Calculations on a (100)-oriented Pu2C3-type lanthanum sesquicarbide surface (half a layer of C termination above La2C) with r²SCAN yield an azimuthally averaged tensile surface stress of -0.1 N/m.
With r²SCAN, we obtain for a (100)-oriented MgSi23 surface (space group Pm-3n) (MgSi6 termination above 2 Si) a WF of 4.82 eV.
With r2SCAN with HSE06 band edges, we obtain for interstitial H in Ca5Ga2As6 (space group Pbam) (in the growth that favours it most) (remark: further charges may be stable) a formation energy in the +1 charge state with the Fermi level at the valence band maximum of 1.21 eV and a formation energy in the -1 charge state with the Fermi level at the valence band maximum of 1.67 eV.
Calculations on a (100)-oriented Cu3Au-type InNi3 surface (NiIn termination above 2 Ni and, on the other side, 2 Ni termination above NiIn) with r²SCAN yield a surface energy γ̄ (mean of top and bottom surfaces) of 1.81 J m-2 and a mean direction-averaged surface stress (tensile positive) of 1.7 N/m.